Simulation summary

PBEsol on r2SCAN geometries predicts that one impact of a neutral 50 eV Xe atom on pristine monoclinic HfO2(-111) (incident along the normal, on a line that passes 0.80 Å from O 1.2 Å below the top and 1.59 Å from Hf 1.2 Å below the top, slab at 0 K, at the moment of the greatest force on the projectile) (remark: not checked against measurements; one trajectory, not a mean) has a potential energy U, with U = 0 for the slab at rest and the projectile infinitely far away of 18.16 eV.

G0W0@ωB97X-D3(BJ)//ωB97X-D3(BJ) gives gaseous Nb(O)H2 (name: dihydridooxoniobium) (remark: not checked against measurements) a binding energy of the occupied level numbered 1 from the HOMO, degenerate sets counted once of 8.4 eV, a binding energy of the occupied level numbered 2 from the HOMO, degenerate sets counted once of 10.9 eV, a binding energy of the occupied level numbered 3 from the HOMO, degenerate sets counted once of 11.3 eV, a binding energy of the occupied level numbered 4 from the HOMO, degenerate sets counted once of 11.4 eV, a binding energy of the occupied level numbered 5 from the HOMO, degenerate sets counted once of 12.9 eV and a binding energy of the occupied level numbered 6 from the HOMO, degenerate sets counted once of 13.0 eV.

r2SCAN gives S on Si's site near the interface of pseudomorphic Si0.75Ge0.25 on Si(001) (2.1 Å into the Si from interface 1, at a site bonded to 4 Si) (remark: one site in one model; the same calculation in HSE06 missed its lab check) an effective correlation energy U for defect charge q = +1 of 0.42 eV.

RPBE predicts that Pt3Ge2 (Cmcm) (remark: not checked against measurements; the lattice has imaginary phonons at 295 K in one or more functionals) has a G/A (ballistic) across (111) of 0.649 ×10¹⁵ S/m² and an orientation-averaged ballistic conductance per unit area of 0.550 ×10¹⁵ S/m².

LDA predicts that wurtzite AlN co-doped with Zn (16.7% of cation sites) and Si (16.7% of cation sites) ((0001) film at -1% biaxial strain, one quasi-random Al32Zn8Si8N48 cell, lowest unconstrained path found for polarization reversal in 48 formula units) (remark: not checked against measurements) has a ferroelectric switching barrier of 96.3 meV per formula unit.

r2SCAN+rVV10//rev-vdW-DF2 gives the reaction Rh(acac)(cod)* → Rh(cyclo[CH2CH2CHCHCH2CHCHCH])(acac)* + H* on Rh(211) (acac: acetylacetonate, cod: 1,5-cyclooctadiene) (remark: the same calculation in rev-vdW-DF2 missed its lab check; the slab's lower magnetic state isn't used) an activation energy (E_a) relative to the adsorbed reactant state of 0.38 eV and a transition-state level on the energy profile, with the gas-phase reactant as zero of -3.87 eV.

HSE06 on r2SCAN geometries predicts that a Ga atom (bonded to 4 O; 3.26 Å from the defect) at an O vacancy with one H 4.3 Å away (charge +1; as H on metal; the missing O was bonded to 2 In and 1 Ga; the metals nearest to the vacant site are Ga at 1.9 Å, In at 2.4 Å, In at 2.9 Å, Zn at 3.3 Å and Zn at 4.0 Å) in low-density a-InGaZnO4 model with ρ = 4.75 g·cm⁻³ (remark: such values missed their lab check; a learned potential made the glass) has a NQCC C_Q for Ga-71 of -20.5 MHz.

HSE06 ΔSCF on r2SCAN+rVV10 geometries predicts that a Si atom (in H8NSi3; bonded to 3 H and N) of reacted trisilylamine (split into H8NSi3 (on Cu and O) and H (on Cu)) on clean Cu2O(111) (coverage 0.81 per nm²) (remark: not checked against measurements; another termination may be more stable; the surface is metastable, as it has a lower form; other products may be lower) has a ΔBE(Si 2p3/2) vs. Si bonded to 3 H and N in SiH3(NSi2H6)(g) of -0.59 eV.

rev-vdW-DF2 predicts that Hf in place of one Sc atom 4.8 Å below the Sc-terminated ScSi(010) surface (axes c < a < b) (remark: this method missed its lab check on pure metals; run without spin, though it may be magnetic) has an E_sub (Hf replacing Sc, solid Hf and Sc as references) of 0.16 eV.

LAK on r2SCAN geometries gives an O atom (bonded to 3 In at 2.09 to 2.12 Å) in a-InZnO (In:Zn = 2:1) (defect-free, quenched sample 6) (remark: such values missed their lab check; a learned potential made the glass) a ¹⁷O NMR quadrupolar coupling parameter C_Q of 4.45 MHz.

r2SCAN+rVV10//rev-vdW-DF2 gives cyclo[C(CHCH3)CHCHCHCH](ads) on NiAl(100), Al-terminated (remark: the same calculation in rev-vdW-DF2 missed its lab check) an E_ads (negative if bound) of -3.67 eV and a formation energy (reference species: CH4(g), H2(g)) of 5.67 eV.

r2SCAN predicts that diffusion of the Sn_Nb-V_Nb complex in bcc niobium metal (path: the lowest for long-range travel) (remark: a rival form or path lies close; an unconfirmed saddle; the same calculation in PBEsol missed its lab check) has a lowest eigenvalue of the saddle-point elastic dipole tensor relative to the orientation-averaged ground state (positive for lattice expansion) of -3.5 eV, a middle eigenvalue of ΔP = P_saddle − ⟨P_ground state⟩, with ⟨ ⟩ the average over orientations (positive for lattice expansion) of 1.8 eV and a highest principal value of the activation elastic dipole tensor (saddle point minus orientation-averaged ground state, positive for expansion) of 3.2 eV.

HSE06 gives a hafnium–magnesium defect pair (Hf_Al–Mg_Al) in α-aluminum oxide (R-3c) (charge +1, spin 1/2, about C1 symmetry, nucleus: Al with 6 O at 1.85 to 1.95 Å, 3.28 Å from the atom with the most spin) a spin-up minus spin-down electron count in the atom's Voronoi cell of -0.001 electrons, a s-projected spin magnetization within the atom's PAW sphere of -0.001 electrons and a site-projected net spin of p character (PAW sphere) of -0.001 electrons.

DD-PBE0 on HSE06 geometries predicts that titanium-site osmium in rutile (titania) (charge +1, spin 3/2, about D2h symmetry, nucleus: Ti with 6 O at 1.93 to 2.00 Å, 3.59 Å from the atom with the most spin, mean of 4 alike) (remark: hardly checked against measurements for such a metal) has a ⁴⁷Ti isotropic hyperfine coupling constant of -0.98 MHz and a ⁴⁷Ti anisotropic hyperfine coupling b (A∥ = a + 2b) of -0.21 MHz.

RPBE//rev-vdW-DF2 gives the reaction Hf(cyclo[CCHCHCHCH])CpCl2* → HfCpCl2* + cyclo[CCHCHCHCH]* on Hf/N-terminated HfN(100) (remark: this method puts whole depositions too far uphill) a ΔE of reaction with adsorbates at infinite separation of 0.28 eV.

r2SCAN predicts that crystalline GaAs (F-43m) containing 6.25 Sb_As impurities per hundred As sites (1.4×10²¹ cm⁻³) (periodic array of neutral dopants, at the undoped r2SCAN lattice, no spin-orbit coupling) (remark: not checked against measurements) has a cell volume times rms matrix element of the dopant potential between conduction states separated by 1.11 Å⁻¹ and lying 0.41 eV from the band edge of 45 eV Å³.